Calculations on intermetallic V2Rh3 (Immm, orthorhombic) with HSE06 hybrid DFT yield a density of electronic states g(E) within roughly 0.2 eV on either side of the Fermi level of 0.671 states/eV per atom.
With rMS-RPBEl, we obtain for Hf2InN (R-3m) a density of electronic states g(E) within roughly 0.4 eV on either side of the Fermi level of 0.370 states/eV per atom.
Calculations on a neutral nitrogen interstitial in intermetallic Mg2Rh (Cmcm, orthorhombic) (36-atom host supercell, Mg-rich regime) with SevenNet-l3i5 (machine-learned potential) yield a formation enthalpy of 0.0 eV.
With r2SCAN+SOC, we obtain for neutral barium on the rhodium site (5-fold site) in barium rhodium germanide BaRh6Ge4 (P-6m2, hexagonal) (33-site supercell) a density of electronic states g(E) within roughly 0.4 eV on either side of the Fermi level of 0.420 states/eV per atom.
Calculations on a (11-20) slab of ordered In0.5Al0.5As0.5Sb0.5 (R3m, rhombohedral) (8.6-Å-thick slab) with DFT-LDA yield an E_vac − E_VBM of 5.0 eV.
With r2SCAN0, we obtain for Sn substituting for Bi (site 2 of 2) in ScBi2InO6 (R3) (1 in 8) a calculated ε(lowest unoccupied) − ε(highest occupied) of 2.546 eV, a total magnetization of the cell of 1 Bohr magnetons and a largest on-site spin moment of 0.212 Bohr magnetons.
Calculations on a (100) slab of intermetallic CaPd2InGa (P4/nmm, tetragonal) (4.3-Å-thick slab) with HSEsol yield a calculated band-gap energy of 0.0 eV.
Calculations on phosphorus on the selenium site in La4PtSeS2 (P2/m, monoclinic) (1 out of 4) with mBEEF (remark: doubtful: it includes the strain energy of another functional's geometry) yield a substitution energy E_sub of 0.7 eV.